DFT results

At the DFT-r2SCAN level, monoclinic Ge2 Mg3 N6 Si1 [C2/m] (remark: doubtful) shows an electron band mass of 0.45 m_e.
At the DFT-PBEsol level, monoclinic Au-Pd-In-Sn compound Au₂PdIn₃Sn₆ [Cm] (+0.75% isotropic strain within the (100) plane) shows a D(E) averaged from about 0.4 eV below to about 0.4 eV above EF of 0.430 states/eV per atom, an elastic strain energy of 0.485 meV atom⁻¹ and an average in-plane stress (σxx + σyy)/2 (tensile > 0) of 0.437 GPa.
According to PET-OMat-S (machine-learned potential), rhombohedral ordered Cd₀.₅Zn₀.₅O [R3m] (-1% isotropic strain within the (0001) plane) has a volume of 14.4 Å^3/atom.
At the PBE+U level, monoclinic scandium copper indium oxide ScCu₂InO₄ [C2/m] (+1.2% isotropic strain within the (100) plane) shows a volume of 14.1 Å^3/atom.
According to optB88-vdW, monoclinic tetrachlorotitanium [P2/c] (remark: doubtful) has a direction-averaged hole mass mh (harmonic mean) of 2.336 m_e.
At the PET-OMat-S (machine-learned potential) level, monoclinic Ge1 Pb1 Si10 [Cm] shows a bulk modulus K of 75 GPa.
According to AM05, tetragonal rubidium copper aluminum nitride RbCuAlN₂ [P-4m2] (under biaxial strain of +1% in the (001) plane, other dimensions fixed) has a D(E) averaged from about 0.2 eV below to about 0.2 eV above EF of 0.611 states/eV per atom, a spin polarization ratio near the Fermi energy of 14.61 % and a maximum atom-resolved spin moment of 0.149 Bohr magnetons.
At the DFT (LDA) level, Zn4TeSSe2 [P3m1] (+1% biaxial strain in the (0001) plane) shows a direction-averaged hole mass mh (harmonic mean) of 0.262 m_e, an elastic strain energy of 1.529 meV atom⁻¹ and an average in-plane stress (σxx + σyy)/2 (tensile > 0) of 1.344 GPa.
At the DFT (LDA) level, γ-trigermanium tetranitride [Fd-3m] (remark: doubtful) shows a direction-averaged hole mass mh (harmonic mean) of 0.790 m_e.
At the HSE06@PBE level, hexagonal Mo1 Se1 Te1 [P-6m2] (-2% isotropic strain within the (0001) plane) shows a calculated minimum direct energy gap of 1.388 eV.
According to PET-OMAD-S (machine-learned potential), In2PAs [Pmm2] (+3% biaxial strain in the (001) plane) has a volume of 27.4 Å^3/atom.
According to PET-OMat-S (machine-learned potential), FeCoNi [Imm2] (+0.5% uniaxial strain along [010]) has an elastic strain energy of 0.099 meV atom⁻¹ and a uniaxial normal stress (compression negative) of 0.561 GPa.
According to DFT-PBE, rhombohedral Al1 As1 O3 [R3m] (under 1.5 GPa pressure) has a volume of 11.5 Å^3/atom.
According to PET-OMat-S (machine-learned potential), tetragonal Ru-Rh-Al compound RuRhAl₂ [P4/mmm] (remark: without LO-TO splitting) has a highest Γ-point phonon frequency of 358 cm-1.
According to DFT-HSE06, tetragonal cadmium hafnium zirconium oxide Cd₂HfZrO₆ [P4/mmm] (under 10 GPa pressure) has a calculated minimum direct energy gap of 0.843 eV.
At the DFT-PBEsol level, trigonal Mn-Fe-Ni compound MnFeNi [P3m1] (uniaxial strain ∥ [0001]: -2.25%) shows a D(E) averaged from about 0.2 eV below to about 0.2 eV above EF of 1.245 states/eV per atom, an avg. Fermi velocity vF of 2.860 10⁵ m/s, an elastic strain energy of 9.005 meV atom⁻¹ and a uniaxial normal stress (compression negative) of -12.31 GPa.